Simulation summary

the reaction Ta(CH3)3Cl2* → Ta(CH3)2Cl2* + CH3* on N-terminated ε-TaN(10-11); r2SCAN+rVV10//rev-vdW-DF2 (remark: the same calculation in rev-vdW-DF2 missed its lab check; it probably has a faster way to split; further bonds break past the saddle); forward barrier Ea,fwd, referenced to the adsorbed reactant: 0.03 eV; Ea,app (from the gas-phase reactant): -3.77 eV
4H-SiC (P63mc) with Sb on 1.56% of the C sites (7.6×10²⁰ cm⁻³), periodic array of neutral dopants, site beside 4 Si (hexagonal), at the undoped r2SCAN lattice, site symmetry 3m, no spin-orbit coupling; HSE06 on r2SCAN geometries (remark: not checked against measurements; another form is close in energy, and other methods may prefer it; the valence band edge is ill-defined); shift of the lowest VBM sublevel (doped − undoped): -0.205 eV; spectral weight (SW) of the lowest of the levels split from the top of the valence band: 53 %; energy shift upon doping of the second-lowest component of the split valence band maximum: 0.340 eV; weight of the second-lowest split VBM level in the spectral function: 43 %
amorphous In-Ga-Zn oxide (In:Ga:Zn = 2:1:1), In atom (bonded to 4 O; to 5 O without the defect; 2.70 Å from the defect) at an O vacancy (charge +2; the missing O was bonded to 2 In, 1 Ga and 1 Zn; nearest metals In at 2.1 Å, Zn at 2.4 Å, Ga at 2.4 Å, In at 2.7 Å and In at 3.5 Å); HSE06 on r2SCAN geometries (remark: such values missed their lab check, which had only other elements; a learned potential made the glass; the structure isn't a minimum in HSE06); QCC C_Q for In-115: 302 MHz
substitutional Si on the Ni site at the Σ5(310)[001] symmetric tilt grain boundary of CsCl-type NiAl, GB solute coverage = 1.29 atoms nm⁻²; PBEsol (remark: not checked against measurements); segregation energy relative to the equivalent site in bulk NiAl (negative if bound), most stable site: -1.48 eV
pristine Cu(111), reaction [C2H3O2]* + HfCl4 → Cl* + [C2H3O2]HfCl3* at a full inhibitor layer of acetic acid (bound by AcOH → C2H3O2* + ½ H2; 6.7 per nm²), less one molecule per cell,, at a gas pressure of 10 Pa, in a 1.48 nm² simulation cell; transition-state theory on rev-vdW-DF2//r2SCAN+rVV10 (remark: not checked against measurements; a higher saddle may lie on the way; from a constrained structure, not a true saddle; the product can fall back, so it assumes a further step that takes 1 s; with estimated vibrations); log10 of the net rate per site in s⁻¹ at 150 °C, ignoring competing reactions: -3.6; log10 of the net rate per site in s⁻¹ at 250 °C, ignoring competing reactions: -2.9; log10 of the net rate per site in s⁻¹ at 350 °C, ignoring competing reactions: -2.5
amorphous In-Ga-Zn oxide (In:Ga:Zn = 3:1:2), 13 O atoms (those within 4 Å of the defect) at interstitial H (charge -1; as H on metal; nearest metals In at 1.8 Å, In at 2.1 Å, Zn at 2.6 Å, Ga at 3.1 Å and In at 3.2 Å); r²SCAN (remark: not checked against measurements; a learned potential made the glass; usually not the lowest form at this charge; without the cell's charged background, about 0.2 eV higher per unit of positive charge); mean initial-state chemical shift in O 1s binding energy with respect to the same sites in the defect-free host: -0.01 eV
OH-terminated α-Al2O3(0001) with a bridging-OH coverage of 15.3 per nm², reaction O-H* + SiMe3(NC4H8) → O-SiMe3* + pyrrolidine (first ligand exchange), surface supercell of 1.37 nm²; rev-vdW-DF2//r2SCAN+rVV10 (remark: not checked against measurements); precursor-state adsorption energy before reaction (negative = bound): -0.77 eV; E(separated products) − E(separated reactants): -0.37 eV; reaction energy excluding product desorption (separated reactants to adsorbed products): -0.75 eV; energy required to desorb the gaseous product: 0.38 eV
atomic N adsorbed on TiN(111), with a full layer of O in the places of the next N, θ = 1.08 nm⁻²; vdW-DF2 (remark: not checked against measurements; an idealized termination; a bond of the surface opens); adsorption energy E_ads (negative = exothermic): -2.99 eV; adsorption energy with respect to 1/2 N2(g): 2.12 eV
the gas-phase dissociative electron attachment e⁻ + ZrCl2(NMe2) → ZrCl2⁻ + NMe2; r2SCAN-D4//ωB97X-D3(BJ) (remark: not checked against measurements); thermochemical threshold at 0 K: 2.64 eV
added oxygen atom in amorphous Ru70Ta30, averaged over supercells, most stable site in each; r²SCAN (remark: a most stable site has a host atom moved to another place, and a lower one may have been missed; a learned potential made the glass); distance from O to the nearest host atom: 2.07 Å; coordination number of O: 5
clean Si(001)-2×1, band of the Ge-H stretch of GeH bonded to three Si (one mode per cell) at the reacting site after the step SiH4(g) → SiH3* + H* (at neighbouring atoms of two dimers in one row (bare Ge and bare Ge)), 2.4 nm² cell; rev-vdW-DF2 (remark: the product may have lower forms); average interatomic distance in the bonds that stretch: 1.558 Å
hexagonal B1 Si2 Ti6 in P-62m, r2SCAN-relaxed structure; r²SCAN; Fermi velocity averaged over the Fermi surface: 3.21 ×10⁵ m/s
α-cristobalite SiO2(101) surface with 4.9 single silanol groups per nm², band of the O-H stretch of hydrogen-bonded OH bonded to Si (one mode per cell) at the reacting site after the step O-HfCl3* + H2O → O-HfCl2(OH)* + HCl (earlier: HfCl4 binds at O-H and loses Cl as HCl), simulation cell of 1.6 nm²; r2SCAN+rVV10 (remark: such values missed their lab check in r2SCAN+rVV10; the product may have lower forms; rough for a hydrogen-bonded group); ν_anh (Morse estimate): 3148 cm⁻¹
RuOCp adsorbed on Ru(0001); optB88-vdW//rev-vdW-DF2 (remark: the same calculation in rev-vdW-DF2 missed its lab check); E_f (vs. Ru(s), CH4(g), H2O(g), H2(g)): 4.87 eV
aqueous cleavage of the Si-Si bond of Si(OH)-Si across the dimer of a nine-atom cage cut from Si(100) and capped with H (a cluster model of silicon) by water, microsolvated by 3 additional waters, in pure water, direct adduct-free channel; ωB97M-V/C-PCM//B3LYP-D4 (remark: this method missed its lab check); ΔG(separated reactants → reactant complex) at 25 °C: 13.3 kJ mol⁻¹; ΔG‡ relative to separated reactants at 25 °C (TS1: Si–O forming, Si–Si breaking, H transfer): 83.4 kJ mol⁻¹; Gibbs free energy change from the separated reactants to the bond-cleaved intermediate bearing a new group on the central atom at 25 °C: 69.2 kJ mol⁻¹; relative Gibbs energy of TS2 (2 H transfers, 25 °C, separated reactants = 0): 75.3 kJ mol⁻¹; ΔGPC relative to isolated reactants (T = 25 °C): -75.2 kJ mol⁻¹
neutral Ca atom interacting with a neutral Sr atom in vacuum, lowest state found, φ defined by V(r) = (Z_1Z_2e²/4πε_0r)φ(r); scalar-relativistic r2SCAN (remark: not checked against measurements); screening function χ at an internuclear separation of 2 Å: 0.000947; screening function χ at an internuclear separation of 2.2 Å: 0.000613; screening function χ at an internuclear separation of 2.4 Å: 0.000424; screening function χ at an internuclear separation of 2.6 Å: 0.000309; screening function χ at an internuclear separation of 2.8 Å: 0.000243; screening function χ at an internuclear separation of 3 Å: 0.000148